Computed values

Calculations on SiFCH3 adsorbed on Si-terminated C54-TiSi2(111) with rev-vdW-DF2 yield a shortest Si–Ti bond length between adsorbate and surface of 2.53 Å, a minimum Si-Si bond length between adsorbate and surface of 2.57 Å, an intra-adsorbate C–H bond length of 1.10 Å, an intra-adsorbate C–Si bond length of 1.88 Å and an intra-adsorbate Si–F bond length of 1.63 Å.